Si (Fd-3m), in shear on (001) along [110], other stresses relaxed / r²SCAN / lowest Christoffel eigenvalue ρv² over all propagation directions at 24.5% shear strain: 17.4 GPa
wolfram (W) (Im-3m), (123)[11-1] shear loading, all other σij = 0 / r²SCAN / lowest Christoffel eigenvalue ρv² over all propagation directions at 21% shear strain: 14.2 GPa